Relaxed structures from a DFT study of O on As's site at the Ga core of the Frank partial of vacancy type in GaAs (F-43m)

They can include metastable forms and reference structures, such as a clean host or a free molecule. Learned potentials proposed many of the starting structures, and made any amorphous part.

The defect in the dipole's cell (As307Ga308O, net moment 1 μB), relaxed in r2SCAN:
616
Lattice="21.3215 -21.2769 -1.8854 20.0624 21.2769 1.9412 0 0 16.0337" pbc="T T T"
As 28.521 -5.196 -0.104
As 23.965 -11.87 0.049
As 30.821 -11.173 -0.049
Ga 26.281 -11.025 0.027
As 26.284 -8.57 0.023
Ga 28.531 -7.59 0.017
As 33.063 -7.445 0.027
Ga 7.864 -6.643 0.043
Ga 35.276 -6.261 0.047
As 21.727 -5.314 0.041
Ga 24.033 -4.54 0.024
As 7.915 -4.172 0.032
Ga 30.576 -3.873 0.011
Ga 10.277 -3.617 -0.031
Ga 3.361 -2.955 0.031
As 24.058 -2.114 0.026
Ga 29.535 -1.712 0.007
Ga 26.353 -1.32 -0.016
As 3.503 -0.469 0.043
As 37.727 -0.352 0.049
As 19.11 -18.341 0.091
Ga 21.496 -17.576 0.094
As 21.583 -15.114 0.072
Ga 23.939 -14.332 0.06
Ga 16.943 -14.102 0.077
As 16.996 -11.637 0.07
Ga 19.341 -10.949 0.065
Ga 12.424 -10.408 0.077
As 19.367 -8.5 0.064
As 12.439 -7.952 0.089
Ga 21.687 -7.756 0.056
Ga 14.806 -7.39 0.061
As 14.84 -4.957 0.064
Ga 17.185 -4.328 0.072
As 35.308 -3.734 0.065
Ga 37.663 -2.846 0.061
As 17.227 -1.909 0.094
Ga 19.538 -1.174 0.077
Ga 12.694 -0.586 0.096
Ga 14.95 2.123 0.218
As 12.592 1.748 0.869
Ga 9.459 7.628 1.759
As 7.362 6.209 1.932
As 14.093 7.663 1.925
Ga 11.681 11.348 1.907
Ga 27.458 -14.277 2.031
As 27.47 -11.774 2.037
Ga 29.678 -10.599 2.01
As 29.753 -8.138 2.033
Ga 25.148 -7.763 2.035
Ga 31.891 -6.777 2.041
As 25.169 -5.312 2.028
Ga 27.429 -4.38 1.965
As 31.89 -4.273 2.031
As 4.51 -3.837 2.032
Ga 6.897 -3.166 2.034
Ga 34.058 -2.928 2.048
As 27.748 -1.959 2.002
Ga 22.981 -1.257 2.05
As 7.174 -0.649 2.024
As 34.079 -0.305 2.04
Ga 4.818 0.324 2.02
Ga 31.885 0.99 2.027
As 22.996 1.168 2.041
Ga 25.32 1.904 2.011
As 4.971 2.828 2.009
As 32.16 3.471 2.02
Ga 7.376 3.623 2.014
Ga 34.543 4.029 2.024
As 25.311 4.319 2.015
As 18.536 4.522 2.046
Ga 27.651 4.904 2.018
Ga 20.827 5.297 2.028
As 34.65 6.515 2.013
As 27.725 7.341 2.004
As 20.847 7.736 1.994
Ga 30.101 7.854 2.007
Ga 23.165 8.463 1.999
Ga 16.34 8.585 1.963
As 30.12 10.312 1.999
As 23.191 10.909 1.984
As 16.311 11.027 1.951
Ga 25.529 11.594 1.989
Ga 18.617 11.864 1.965
As 25.563 14.044 1.978
As 18.643 14.32 1.957
Ga 20.984 15.101 1.967
As 21.054 17.562 1.961
As 22.683 -18.404 2.102
Ga 17.94 -17.49 2.094
As 25.119 -15.141 2.066
As 18.062 -15.011 2.08
Ga 20.423 -14.275 2.077
As 20.476 -11.812 2.068
As 13.543 -11.339 2.071
Ga 22.812 -11.042 2.056
Ga 15.894 -10.716 2.074
As 22.838 -8.585 2.052
As 15.916 -8.265 2.075
As 8.956 -7.572 2.055
Ga 18.263 -7.622 2.069
Ga 11.304 -6.966 2.064
As 18.304 -5.186 2.069
As 11.322 -4.482 2.07
Ga 20.624 -4.459 2.054
Ga 13.729 -4.109 2.07
As 20.677 -2.023 2.064
As 13.693 -1.712 2.078
Ga 16.069 -1.072 2.084
Ga 38.963 0.456 2.053
As 16.251 1.32 2.095
Ga 18.521 2.092 2.065
Ga 13.984 5.271 2.128
As 11.552 4.78 2.531
As 12.735 1.515 3.387
As 10.83 6.931 3.646
Ga 12.896 8.294 3.904
As 12.886 10.724 3.92
As 15.148 14.252 3.943
As 19.979 20.877 3.949
Ga 26.273 -11.03 4.044
As 26.278 -8.571 4.046
As 12.443 -7.939 4.045
Ga 28.503 -7.559 4.028
As 33.074 -7.46 4.044
As 28.49 -5.167 4.037
Ga 24.033 -4.544 4.047
Ga 30.56 -3.883 4.041
As 35.283 -3.734 4.049
Ga 3.361 -2.959 4.028
Ga 29.555 -1.702 4.016
Ga 26.381 -1.254 4.045
As 3.508 -0.474 3.999
Ga 1.171 0.399 3.995
As 30.558 0.491 4.041
Ga 35.37 0.515 4.036
As 26.414 1.127 4.046
Ga 21.869 2.008 4.049
Ga 15.034 2.119 4.028
As 8.55 2.626 4.044
As 35.621 3.047 4.032
Ga 3.75 3.658 3.995
As 28.74 4.099 4.045
As 21.918 4.442 4.037
Ga 31.126 4.471 4.038
Ga 24.234 5.154 4.042
Ga 17.427 5.347 4.046
As 31.21 6.93 4.017
Ga 33.572 7.478 4.02
As 24.278 7.592 4.001
As 17.438 7.78 3.988
Ga 26.614 8.259 3.987
Ga 19.736 8.582 3.998
As 26.642 10.696 3.986
As 19.75 11.03 3.977
Ga 29.014 11.243 4
Ga 15.13 11.774 3.951
Ga 22.079 11.788 3.984
As 22.124 14.246 3.974
Ga 24.476 14.964 3.983
Ga 17.469 15.128 3.956
As 17.515 17.598 3.954
Ga 19.883 18.4 3.96
As 19.112 -18.342 4.101
Ga 21.497 -17.58 4.106
As 21.582 -15.116 4.084
Ga 23.937 -14.337 4.074
Ga 16.943 -14.106 4.082
As 23.96 -11.872 4.062
As 16.998 -11.64 4.075
Ga 19.344 -10.948 4.072
Ga 12.432 -10.395 4.06
As 19.378 -8.498 4.069
Ga 21.702 -7.755 4.059
Ga 14.806 -7.369 4.084
Ga 7.857 -6.64 4.059
Ga 35.276 -6.26 4.058
As 21.728 -5.311 4.06
As 14.842 -4.931 4.093
Ga 17.196 -4.324 4.076
As 7.899 -4.165 4.063
Ga 37.644 -2.848 4.063
As 24.104 -2.114 4.052
As 17.235 -1.905 4.066
Ga 19.548 -1.171 4.056
Ga 12.695 -0.773 4.134
As 37.72 -0.352 4.053
Ga 8.245 0.12 4.147
As 19.565 1.26 4.091
As 15.162 4.512 4.088
Ga 10.266 -3.641 4.175
Ga 11.021 3.12 4.248
As 10.344 -1.22 4.815
Ga 28.628 1.807 4.806
Ga 9.55 7.353 5.782
As 9.59 9.902 5.831
As 7.345 6.16 5.899
As 13.987 7.535 5.939
Ga 11.684 11.322 5.926
Ga 27.492 -14.298 6.048
As 27.485 -11.791 6.038
Ga 29.708 -10.644 5.96
As 29.767 -8.167 6.003
Ga 31.889 -6.773 6.039
As 4.473 -3.852 6.041
As 34.142 -0.336 6.05
Ga 4.668 0.343 6.03
Ga 31.95 0.87 6.044
As 4.952 2.827 5.999
As 32.158 3.407 6.031
Ga 7.373 3.611 6.017
Ga 34.529 4.02 6.035
As 25.352 4.303 6.036
Ga 27.675 5.042 6.028
Ga 20.809 5.285 6.04
As 34.649 6.508 6.026
As 27.711 7.441 6.013
As 20.86 7.727 5.997
Ga 30.105 7.875 6.015
Ga 16.247 8.518 5.981
Ga 23.175 8.463 6
As 30.129 10.329 6.007
As 23.192 10.908 5.988
As 16.28 10.981 5.962
Ga 25.534 11.575 5.996
Ga 18.592 11.841 5.975
As 25.563 14.031 5.99
As 18.628 14.304 5.964
Ga 20.973 15.092 5.972
As 21.052 17.556 5.963
As 22.695 -18.403 6.114
Ga 17.94 -17.488 6.101
As 25.137 -15.142 6.075
As 18.06 -15.009 6.089
Ga 20.419 -14.274 6.085
As 20.475 -11.811 6.077
As 13.533 -11.32 6.077
Ga 22.809 -11.039 6.067
Ga 15.892 -10.73 6.078
As 22.838 -8.582 6.065
As 15.917 -8.284 6.075
Ga 25.147 -7.758 6.056
As 8.97 -7.578 6.061
Ga 18.261 -7.627 6.072
Ga 11.353 -7.093 6.076
As 25.168 -5.308 6.064
As 18.3 -5.193 6.078
As 11.408 -4.664 6.082
Ga 20.619 -4.464 6.07
Ga 27.427 -4.372 6.105
As 31.888 -4.267 6.054
Ga 13.742 -4.007 6.097
Ga 6.838 -3.165 6.064
Ga 34.073 -2.945 6.054
As 20.651 -2.031 6.065
As 27.767 -1.955 6.07
As 13.843 -1.561 6.138
Ga 22.961 -1.267 6.052
Ga 16.191 -1.03 6.084
As 6.924 -0.632 6.083
Ga 38.972 0.454 6.058
As 22.951 1.158 6.054
As 16.052 1.373 6.132
Ga 25.245 1.865 6.059
Ga 18.387 2.108 6.077
As 18.506 4.534 6.068
Ga 13.892 5.087 6.075
As 12.091 3.461 6.389
As 10.376 -1.184 7.342
Ga 28.622 1.799 7.284
As 10.683 6.907 7.854
Ga 12.825 8.214 7.937
As 12.868 10.673 7.939
As 30.819 -11.177 8.043
Ga 26.282 -11.025 8.045
Ga 28.535 -7.59 8.018
As 7.915 -4.171 8.048
Ga 10.277 -3.616 7.984
Ga 3.36 -2.956 8.046
Ga 8.33 0.216 7.964
Ga 1.169 0.4 8.034
As 30.554 0.481 8.044
As 8.582 2.837 8.045
As 35.623 3.045 8.038
Ga 3.77 3.658 8.004
As 28.736 4.1 8.015
As 21.922 4.443 8.039
Ga 31.124 4.469 8.02
Ga 24.231 5.17 8.016
As 31.208 6.929 8.018
Ga 33.567 7.49 8.024
As 24.273 7.603 8.012
As 17.448 7.779 7.98
Ga 26.611 8.259 8.033
Ga 19.743 8.578 7.99
As 26.638 10.695 8.012
As 19.751 11.026 7.979
Ga 29.009 11.241 8.01
Ga 15.108 11.759 7.959
Ga 22.078 11.782 7.988
As 15.141 14.245 7.953
As 22.115 14.239 7.979
Ga 24.463 14.954 7.987
Ga 17.465 15.126 7.964
As 17.517 17.598 7.951
Ga 19.889 18.402 7.963
As 20.004 20.88 7.955
As 19.112 -18.34 8.107
Ga 21.497 -17.576 8.109
As 21.583 -15.113 8.089
Ga 23.94 -14.332 8.075
Ga 16.943 -14.103 8.093
As 23.966 -11.869 8.067
As 16.996 -11.637 8.086
Ga 19.341 -10.949 8.08
Ga 12.424 -10.408 8.093
As 26.287 -8.569 8.059
As 19.368 -8.499 8.077
As 12.439 -7.952 8.105
Ga 21.688 -7.755 8.065
Ga 14.806 -7.39 8.074
As 33.062 -7.448 8.055
Ga 7.864 -6.643 8.06
Ga 35.275 -6.263 8.073
As 21.728 -5.313 8.081
As 14.84 -4.958 8.075
Ga 24.035 -4.539 8.072
Ga 17.185 -4.328 8.078
Ga 30.574 -3.875 8.076
As 35.307 -3.736 8.052
Ga 37.662 -2.848 8.067
As 24.066 -2.113 8.068
As 17.227 -1.909 8.1
Ga 29.538 -1.711 8.086
Ga 26.36 -1.311 8.072
Ga 19.539 -1.174 8.076
Ga 12.694 -0.587 8.109
As 3.503 -0.469 8.059
As 37.727 -0.353 8.065
Ga 35.378 0.515 8.058
As 26.421 1.087 8.062
As 19.564 1.256 8.05
Ga 21.863 2.009 8.055
As 15.107 4.526 8.117
Ga 17.385 5.348 8.079
As 28.517 -5.196 8.162
Ga 14.95 2.122 8.231
Ga 10.711 4.396 8.16
As 12.593 1.747 8.882
Ga 9.456 7.625 9.823
As 14.093 7.661 9.938
Ga 11.679 11.346 9.934
As 31.974 -4.298 10.035
As 4.509 -3.837 10.049
As 7.174 -0.649 10.04
Ga 4.817 0.323 10.038
Ga 31.887 0.986 10.05
As 4.97 2.827 10.027
As 32.162 3.466 10.039
Ga 7.375 3.621 10.036
Ga 34.544 4.028 10.04
As 25.304 4.334 10.04
Ga 27.648 4.908 10.038
Ga 20.826 5.298 10.041
As 7.359 6.207 9.959
As 34.65 6.514 10.029
As 27.724 7.344 10.022
As 20.847 7.737 10.008
Ga 30.1 7.854 10.024
Ga 23.163 8.467 10.012
Ga 16.34 8.584 9.978
As 30.12 10.313 10.016
As 23.19 10.912 9.998
As 16.311 11.026 9.965
Ga 25.529 11.596 10.005
Ga 18.617 11.863 9.98
As 25.563 14.045 9.994
As 18.643 14.319 9.97
Ga 20.984 15.1 9.981
As 21.054 17.561 9.973
As 22.684 -18.401 10.119
Ga 17.943 -17.49 10.111
As 25.119 -15.135 10.084
As 18.061 -15.012 10.097
Ga 20.421 -14.278 10.094
Ga 27.457 -14.27 10.054
As 20.471 -11.816 10.084
As 27.468 -11.759 10.062
As 13.54 -11.343 10.087
Ga 22.805 -11.049 10.072
Ga 15.89 -10.72 10.09
Ga 29.646 -10.527 10.081
As 22.813 -8.595 10.068
As 15.91 -8.27 10.09
As 29.686 -8.021 10.115
Ga 25.112 -7.773 10.06
As 8.955 -7.572 10.071
Ga 18.256 -7.626 10.082
Ga 11.304 -6.966 10.08
Ga 31.891 -6.802 10.075
As 25.155 -5.33 10.099
As 18.281 -5.19 10.084
As 11.321 -4.482 10.085
Ga 20.593 -4.459 10.07
Ga 13.728 -4.111 10.082
Ga 6.897 -3.165 10.051
Ga 34.132 -2.912 10.057
As 20.647 -2.023 10.072
As 13.693 -1.715 10.09
Ga 22.94 -1.249 10.061
Ga 16.069 -1.073 10.094
As 34.092 -0.3 10.057
Ga 38.967 0.458 10.066
As 22.984 1.175 10.061
As 16.25 1.318 10.107
Ga 25.304 1.924 10.055
Ga 18.519 2.092 10.077
As 18.536 4.522 10.059
Ga 13.989 5.268 10.143
As 27.717 -2.071 10.153
Ga 27.461 -4.528 10.316
As 11.559 4.769 10.552
As 12.739 1.509 11.399
As 10.846 6.913 11.679
Ga 12.904 8.288 11.922
As 12.896 10.718 11.938
Ga 28.383 -7.235 12.047
Ga 3.361 -2.959 12.045
Ga 29.426 -1.672 12.039
As 3.508 -0.473 12.017
Ga 1.172 0.401 12.012
Ga 15.037 2.116 12.044
As 35.624 3.047 12.048
Ga 3.751 3.661 12.013
As 31.206 6.924 12.034
Ga 33.569 7.473 12.036
As 24.274 7.605 12.018
As 17.441 7.779 12.003
Ga 26.612 8.262 12.005
Ga 19.738 8.581 12.014
As 26.641 10.698 12.004
As 19.752 11.03 11.992
Ga 29.013 11.243 12.016
Ga 15.138 11.771 11.969
Ga 22.08 11.789 12
As 15.158 14.249 11.959
As 22.124 14.247 11.989
Ga 24.476 14.965 12
Ga 17.477 15.129 11.972
As 17.521 17.599 11.961
Ga 19.887 18.4 11.973
As 19.981 20.877 11.965
As 19.115 -18.339 12.119
Ga 21.501 -17.576 12.124
As 21.585 -15.11 12.101
Ga 23.941 -14.324 12.091
Ga 16.939 -14.111 12.099
As 23.964 -11.854 12.079
As 16.991 -11.646 12.092
Ga 19.335 -10.956 12.089
Ga 26.28 -11 12.061
Ga 12.43 -10.397 12.076
As 19.359 -8.508 12.086
As 26.272 -8.524 12.064
As 12.441 -7.942 12.061
Ga 21.678 -7.767 12.076
As 33.096 -7.471 12.061
Ga 14.803 -7.372 12.101
Ga 7.857 -6.64 12.076
Ga 35.295 -6.263 12.075
As 21.672 -5.326 12.078
O 28.072 -5.306 12.052
As 14.83 -4.934 12.11
Ga 23.958 -4.553 12.066
Ga 17.18 -4.325 12.093
As 7.9 -4.165 12.08
As 35.322 -3.735 12.066
Ga 30.93 -3.517 12.058
Ga 37.673 -2.843 12.08
As 24.003 -2.122 12.07
As 17.223 -1.906 12.083
Ga 26.273 -1.292 12.066
Ga 19.532 -1.168 12.072
As 37.731 -0.349 12.07
As 30.562 0.468 12.056
Ga 35.383 0.518 12.053
As 26.396 1.097 12.061
As 19.555 1.262 12.108
Ga 21.855 2.014 12.066
As 8.552 2.623 12.062
As 28.735 4.084 12.058
As 21.913 4.447 12.054
As 15.167 4.509 12.103
Ga 31.121 4.464 12.054
Ga 24.225 5.172 12.059
Ga 17.431 5.345 12.062
Ga 10.267 -3.642 12.192
Ga 12.7 -0.778 12.15
Ga 8.246 0.118 12.165
Ga 11.025 3.108 12.264
As 10.347 -1.221 12.832
Ga 28.62 1.786 12.806
Ga 27.466 -4.522 13.788
Ga 9.549 7.359 13.799
As 9.59 9.919 13.85
Ga 29.674 -10.568 13.926
As 7.346 6.164 13.916
Ga 11.697 11.315 13.943
As 27.483 -11.774 14.048
As 29.697 -8.045 13.959
Ga 31.889 -6.796 14.04
As 25.159 -5.324 14.028
As 27.735 -2.067 13.957
Ga 4.669 0.344 14.047
Ga 25.229 1.883 14.049
As 4.953 2.829 14.015
As 32.159 3.402 14.046
Ga 7.375 3.61 14.033
As 25.344 4.315 14.045
Ga 27.673 5.035 14.04
As 34.646 6.504 14.043
As 27.71 7.436 14.028
As 13.998 7.531 13.955
As 20.859 7.729 14.016
Ga 30.103 7.873 14.031
Ga 16.255 8.516 13.998
Ga 23.173 8.467 14.021
As 30.127 10.327 14.024
As 23.191 10.911 14.007
As 16.288 10.98 13.979
Ga 25.534 11.576 14.014
Ga 18.598 11.841 13.992
As 25.563 14.032 14.007
As 18.634 14.305 13.981
Ga 20.977 15.093 13.99
As 21.052 17.557 13.98
As 22.696 -18.4 14.132
Ga 17.939 -17.489 14.12
As 25.138 -15.135 14.091
As 18.057 -15.011 14.107
Ga 20.416 -14.277 14.103
Ga 27.493 -14.29 14.06
As 20.468 -11.815 14.094
As 13.53 -11.322 14.094
Ga 22.801 -11.046 14.084
Ga 15.889 -10.733 14.096
As 22.811 -8.592 14.083
As 15.912 -8.288 14.094
Ga 25.108 -7.767 14.064
As 8.969 -7.579 14.078
Ga 18.253 -7.631 14.093
Ga 11.353 -7.094 14.094
As 18.276 -5.197 14.097
As 11.407 -4.665 14.1
Ga 20.587 -4.465 14.088
As 31.976 -4.289 14.084
Ga 13.741 -4.008 14.118
As 4.473 -3.852 14.059
Ga 6.838 -3.166 14.081
Ga 34.15 -2.928 14.079
As 20.616 -2.032 14.09
Ga 22.913 -1.26 14.074
Ga 16.192 -1.03 14.107
As 6.924 -0.634 14.1
As 34.153 -0.329 14.066
Ga 38.976 0.457 14.078
Ga 31.95 0.866 14.054
As 22.938 1.163 14.067
Ga 18.384 2.108 14.098
Ga 34.528 4.017 14.051
As 18.505 4.534 14.088
Ga 13.898 5.082 14.091
Ga 20.808 5.287 14.06
As 13.844 -1.562 14.16
As 16.05 1.373 14.152
As 12.101 3.448 14.4
Ga 28.625 1.795 15.282
As 10.377 -1.185 15.359
As 10.7 6.89 15.851
Ga 8.331 0.213 15.98
As 30.554 0.48 16.048
As 26.415 1.079 16.021
Ga 3.772 3.662 16.021
As 28.736 4.093 16.026
Ga 31.122 4.467 16.033
Ga 24.231 5.17 16.032
As 31.206 6.927 16.034
Ga 33.565 7.488 16.04
As 24.273 7.603 16.031
As 17.45 7.779 16
Ga 12.834 8.211 15.952
Ga 26.612 8.257 16.049
Ga 19.745 8.579 16.01
As 12.88 10.67 15.955
As 26.638 10.693 16.029
As 19.753 11.027 15.999
Ga 29.008 11.241 16.027
Ga 15.118 11.757 15.974
Ga 22.079 11.783 16.008
As 15.153 14.244 15.971
As 22.115 14.24 15.998
Ga 24.463 14.954 16.005
Ga 17.474 15.128 15.982
As 17.522 17.6 15.977
Ga 19.893 18.403 15.984
As 20.007 20.882 15.974
Ga 1.17 0.402 16.053
Ga 35.377 0.516 16.083
As 19.564 1.256 16.073
Ga 21.864 2.01 16.074
As 8.584 2.833 16.06
As 35.622 3.044 16.056
As 21.922 4.443 16.059
As 15.107 4.527 16.137
Ga 17.386 5.348 16.099
Ga 10.719 4.378 16.17
